| Crystal | Case | Method | Remark | Result |
|---|---|---|---|---|
| amorphous InGaZnO$_4$ cooled from the melt at 3 K/ps | Zn atom (bonded to 4 O; 3.48 Å from the defect) at an O vacancy holding one H (charge -1; as H on metal; the missing O was bonded to 1 In, 1 Ga and 2 Zn; nearest metals Zn at 1.6 Å, Zn at 1.9 Å, Ga at 2.2 Å, In at 2.6 Å and Ga at 3.0 Å) | LAK on r2SCAN geometries | such values missed their lab check; a learned potential made the glass; metals trap two of the electrons, and in HSE06 such forms are almost never as stable as charge +1 | C_Q(⁶⁷Zn) 24.5 MHz |
| α-cristobalite SiO$_2$(101) surface with a single-silanol density of 4.9 nm⁻² | reaction O-VOCl2* + H2O → O-VOCl(OH)* + HCl (co-reactant's ligand exchange; following O-H* + VOCl3 → O-VOCl2* + HCl; the grafted V is bonded to one O of the surface), 1.63 nm² cell | HSE06-D3(BJ)//r2SCAN+rVV10 | not checked against measurements | adsorption energy of the reactant before it reacts (negative values mean binding) -0.68 eV; ΔE$_{rxn}$ from the separated reactants to the separated products 0.21 eV; energy of the separated products relative to the separated reactants, at the best site found 0.07 eV; product-complex energy relative to the separated reactants (products adsorbed, not yet desorbed) -0.30 eV; E$_{des}$ of the gaseous product 0.50 eV |
| amorphous HfO2 with 6.7 OH per nm² | tetrakis(dimethylamido)hafnium adsorbed on a full inhibitor layer of ethanol (bound by EtOH + OH* → C2H5O* + H2O; 5.9 per nm²), less one molecule per cell,, 1.19 nm² cell, gas at 10 Pa | transition-state theory on optB88-vdW//r2SCAN+rVV10 | not checked against measurements; one patch of a glass that a learned potential made; with estimated vibrations | log10 of the equilibrium fractional coverage of the molecular (non-dissociated) precursor state at 250 °C, ignoring its reactions -5.5 |
| ClF$_3$/Si(100)-(2×1)-Cl (one Cl bonded to each dimer atom) | coverage 0.85 per nm², reacted: split into Cl (on Si) and 3 × F (on Si), 3 Cl-F bonds opened | rev-vdW-DF2//r2SCAN+rVV10 | not checked against measurements; other products may be lower | reactive adsorption energy from the gas (negative if exothermic) -9.72 eV |
| pristine Ru(0001) | reaction MoO2Cl2 → MoOCl2* + O* at a full inhibitor layer of butanethiol (bound by BuSH → C4H9S* + ½ H2; 5.7 per nm²), less one molecule per cell,, 1.57 nm² cell | r2SCAN+rVV10 | not checked against measurements; the inhibitors move aside, over an unknown barrier; the top may be a constrained point on the way into the layer | transition-state level, with the zero of energy at the separated reactants -0.32 eV; ΔE$_{TS}$, inhibited minus uninhibited surface, each at its best site 2.74 eV |
| elementary step CH$_3$NC(CH$_3$)NCH$_2$* → CH$_3$NC(CH$_3$)NCH* + H* at the Al/Co-terminated (110) surface of CoAl | - | rev-vdW-DF2 | not checked against measurements | reaction energy relative to isolated adsorbed species, without coadsorbate interactions -0.37 eV |
| CH$_3$C(CH)CH$_2$* + O* → CH$_3$C(CH)CH* + OH* step on the (110) surface of Mo | - | r2SCAN+rVV10//rev-vdW-DF2 | the same calculation in rev-vdW-DF2 missed its lab check | ΔE‡ from the separately adsorbed reactants 1.34 eV |